{"formula": "Ba2Mg6CuZn", "sg": "Fm-3m, cubic", "xc": "r2SCAN", "g(E_F) [per eV per atom]": 0.32}
{"formula": "Ba2MgSn7", "sg": "P-4m2", "xc": "r2SCAN", "Fermi-level density of states g(E_F) in the presence of SOC [per eV per atom]": 0.38}
{"formula": "PbBiSbO6", "sg": "P-31c, trigonal", "xc": "r2SCAN", "electron effective mass m_n* (density of states) [mₑ]": 0.48, "conduction-band effective DOS at 300 K [cm^-3]": 8.4e+18, "energy distance from the lowest conduction band to the next [eV]": 0.80, "hole eff. mass [mₑ]": 0.72, "density-of-states mass m_d* for holes [mₑ]": 1.1, "effective density of states at the valence band edge at 300 K [cm^-3]": 2.9e+19}
{"formula": "TlAgSeS", "sg": "I2_12_12_1, orthorhombic", "xc": "HSE06", "calculated direct band gap [eV]": 0.21, "calculated E_g^SOC [eV]": 0.19, "calculated smallest same-k valence-to-conduction gap with SOC [eV]": 0.19}
{"formula": "Nb10Ga6N", "sg": "P-31m, trigonal", "xc": "r2SCAN", "bulk modulus K [GPa]": 184}
{"formula": "CsO3", "sg": "P21/c", "xc": "r2SCAN", "elastic tensor component C11 [GPa]": 25.0, "elastic tensor component C12 [GPa]": 11.7, "elastic tensor component C13 [GPa]": 11.2, "elastic tensor component C22 [GPa]": 20.9, "elastic tensor component C23 [GPa]": 10.6, "elastic tensor component C33 [GPa]": 36.7}
{"formula": "Cr7(PO4)6", "sg": "P-1, triclinic", "xc": "r2SCAN+U", "bulk modulus K [GPa]": 142}
{"formula": "LaCr4N4", "sg": "I4/m, tetragonal", "xc": "r2SCAN", "cell volume per atom [Å³ per atom]": 11.2}
{"formula": "K2Sc2PaS6", "sg": "C2/m", "xc": "r2SCAN+rVV10", "E_f [eV atom⁻¹]": -2.00}
{"formula": "Ni4Pd5Cu", "sg": "P4/mmm, tetragonal", "xc": "r2SCAN", "L* (CIELAB colour)": 86, "CIE a*": 1, "color parameter b*": 5, "colour coordinate C* (CIELAB)": 5}
{"formula": "Ag2TeO3", "sg": "P21/c", "xc": "r2SCAN", "E_f [eV atom⁻¹]": -0.64}
{"formula": "CuNiF4", "sg": "Cmmm, orthorhombic", "xc": "r2SCAN+U", "electric field gradient (EFG) V_zz at copper nuclei [×10²¹ V/m²]": 30.3, "η_Q(Cu)": 0.16, "magnitude of e²qQ/h at the Cu site [MHz]": 161, "highest NQR transition frequency for Cu [MHz]": 80.9, "electric field gradient (EFG) V_zz at nickel nuclei [×10²¹ V/m²]": -4.82, "η_Q(Ni)": 0.02}
{"formula": "BaCaAsI", "sg": "R3m, rhombohedral", "xc": "r2SCAN+rVV10", "cell volume per atom [Å³ per atom]": 35.6}
{"formula": "Fe5Co", "sg": "P-1", "xc": "r2SCAN", "resistivity × MFP, worst axis [×10⁻¹⁶ Ω m²]": 10.1, "spin polarization P of the electric current [%]": 57}
{"formula": "Ra2SrReO6", "sg": "R-3, rhombohedral", "xc": "HSE06", "magnitude of the largest Re magnetic moment within atomic spheres [μB]": 0.45}
{"formula": "TbEr(PO4)2", "sg": "I-4m2, tetragonal", "xc": "r2SCAN shifted to the HSE06 gap", "long-wavelength refractive index": 1.73, "ε_∞": 3.01, "refractive index at 589 nm": 1.75, "optical birefringence (λ → ∞)": 0.072, "Δn at 589 nm": 0.074, "ν_d": 74}